Computed values

Ti13W2O32 (C2) / r²SCAN+rVV10 / density: 5.05 g/cm^3 / atomization energy per atom: 6.83 eV atom⁻¹
BeGe2B2O8 (I41/acd) / r2SCAN / density: 5.01 g/cm^3 / atomization energy per atom: 5.76 eV atom⁻¹
Mn3N (Cmcm) / r2SCAN / density: 6.19 g/cm^3 / decomposition energy ΔEd (compound minus competing phases): 17 meV/atom / atomization energy per atom: 3.98 eV atom⁻¹ / Fermi-level density of states: 0.46 per eV per atom
TmLuO2(O2) (P21/m) / r²SCAN+rVV10 / density: 9.34 g/cm^3 / decomposition energy ΔEd (compound minus competing phases): 2 meV/atom
HfO2 (Pa-3) / r2SCAN / density: 10.18 g/cm^3 / decomposition energy ΔEd (compound minus competing phases): 151 meV/atom / atomization energy per atom: 7.67 eV atom⁻¹; vs lab value: HfO2 (monoclinic, P21/c): cohesive energy = 7.6959 eV per atom (0 K); HfO2 (tetragonal, P42/nmc): density = 10010 kg/m³
GdBiO3 (P21/m) / r2SCAN / density: 8.58 g/cm^3 / decomposition energy ΔEd (compound minus competing phases): 34 meV/atom / atomization energy per atom: 5.47 eV atom⁻¹
Sc4Ir3Hg2 (Cmmm) / r2SCAN / density: 11.43 g/cm^3 / decomposition energy ΔEd (compound minus competing phases): 18 meV/atom / atomization energy per atom: 5.12 eV atom⁻¹ / Fermi-level density of states: 0.35 per eV per atom
Ga4As2O9 (Pmna) / r2SCAN / density: 5.24 g/cm^3 / decomposition energy ΔEd (compound minus competing phases): 41 meV/atom / atomization energy per atom: 4.62 eV atom⁻¹
KTa30W4Sb4 (P4/mmm) / r²SCAN+rVV10 / density: 14.66 g/cm^3 / decomposition energy ΔEd (compound minus competing phases): 73 meV/atom / atomization energy per atom: 7.66 eV atom⁻¹ / Fermi-level density of states: 0.89 per eV per atom
YMo19O59 (P1) / r²SCAN+U / density: 4.30 g/cm^3 / decomposition energy ΔEd (compound minus competing phases): 42 meV/atom
Tl4SiCS6 (P-1) / r²SCAN+rVV10 / density: 5.83 g/cm^3 / decomposition energy ΔEd (compound minus competing phases): 69 meV/atom / atomization energy per atom: 3.77 eV atom⁻¹
Cu2Ni2Te5Se (Pmmn) / r2SCAN / density: 6.91 g/cm^3 / decomposition energy ΔEd (compound minus competing phases): 82 meV/atom / atomization energy per atom: 3.21 eV atom⁻¹ / Fermi-level density of states: 0.37 per eV per atom
GaSi7Te2 (Cmc21) / r²SCAN+D4 / density: 3.60 g/cm^3
HfGe4O10 (Pbcn) / r2SCAN / density: 6.80 g/cm^3 / decomposition energy ΔEd (compound minus competing phases): 54 meV/atom / atomization energy per atom: 5.50 eV atom⁻¹
Sc4SbAs3H (Pmm2), nonmagnetic calculation / r²SCAN+rVV10 / density: 4.93 g/cm^3 / atomization energy per atom: 4.57 eV atom⁻¹ / Fermi-level density of states: 0.122 per eV per atom
Li6Hf2TiN6 (P-31m) / r2SCAN / density: 6.17 g/cm^3 / decomposition energy ΔEd (compound minus competing phases): 22 meV/atom / atomization energy per atom: 5.01 eV atom⁻¹
TiHgInB (P-3m1) / r2SCAN / density: 8.81 g/cm^3 / decomposition energy ΔEd (compound minus competing phases): 88 meV/atom / atomization energy per atom: 3.85 eV atom⁻¹ / Fermi-level density of states: 0.17 per eV per atom
LaAl44Si15 (P4/m) / r2SCAN / density: 3.06 g/cm^3 / decomposition energy ΔEd (compound minus competing phases): 190 meV/atom / atomization energy per atom: 3.71 eV atom⁻¹ / Fermi-level density of states: 0.39 per eV per atom
Sr3LaRu2Ta2O12 (P-1) / r2SCAN / density: 7.58 g/cm^3 / atomization energy per atom: 6.41 eV atom⁻¹ / Fermi-level density of states: 0.155 per eV per atom
K2Ba2Te3 (P213) / r²SCAN+rVV10 / density: 4.46 g/cm^3 / decomposition energy ΔEd (compound minus competing phases): 15 meV/atom / atomization energy per atom: 3.68 eV atom⁻¹
Si2O(BO3)2 (R-3) / r2SCAN / density: 2.17 g/cm^3 / decomposition energy ΔEd (compound minus competing phases): 41 meV/atom / atomization energy per atom: 6.55 eV atom⁻¹
PtRuP8F24 (P-42m) / HSE06+D3 / density: 2.91 g/cm^3
MgBe3O4 (I-42m) / r2SCAN / density: 3.02 g/cm^3 / decomposition energy ΔEd (compound minus competing phases): 134 meV/atom / atomization energy per atom: 5.90 eV atom⁻¹
Sr9Bi2Te6 (P-3m1) / r²SCAN+rVV10 / density: 5.01 g/cm^3 / decomposition energy ΔEd (compound minus competing phases): 76 meV/atom / atomization energy per atom: 3.92 eV atom⁻¹
KLi2Ti4Si8O24 (P-1) / r2SCAN / density: 3.04 g/cm^3 / decomposition energy ΔEd (compound minus competing phases): 19 meV/atom / atomization energy per atom: 6.28 eV atom⁻¹ / Fermi-level density of states: 0.03 per eV per atom
Ba3HfO4(O2) (P2/m) / r2SCAN / density: 6.56 g/cm^3 / decomposition energy ΔEd (compound minus competing phases): 64 meV/atom / atomization energy per atom: 5.91 eV atom⁻¹
Cu4HfTe4 (I-42m) / r²SCAN+rVV10 / density: 7.19 g/cm^3 / decomposition energy ΔEd (compound minus competing phases): 54 meV/atom / atomization energy per atom: 4.02 eV atom⁻¹
Ba3AlO3NHF (Pnma) / r²SCAN+rVV10 / density: 5.41 g/cm^3 / decomposition energy ΔEd (compound minus competing phases): 34 meV/atom / atomization energy per atom: 5.33 eV atom⁻¹
Zr5Ge3O (P63/mcm) / PBEsol / density: 7.55 g/cm^3 / decomposition energy ΔEd (compound minus competing phases): -36 meV/atom / Fermi-level density of states: 0.47 per eV per atom
Na2ZnTiO4 (Pc) / r2SCAN / density: 3.38 g/cm^3 / decomposition energy ΔEd (compound minus competing phases): 15 meV/atom / atomization energy per atom: 4.85 eV atom⁻¹
Hf3CuC2 (P63/mmc) / r2SCAN / density: 11.96 g/cm^3 / decomposition energy ΔEd (compound minus competing phases): 110 meV/atom / atomization energy per atom: 7.07 eV atom⁻¹ / Fermi-level density of states: 0.54 per eV per atom
RbTaNb12O33 (Pmmm) / r2SCAN / density: 4.39 g/cm^3 / decomposition energy ΔEd (compound minus competing phases): 24 meV/atom / atomization energy per atom: 6.70 eV atom⁻¹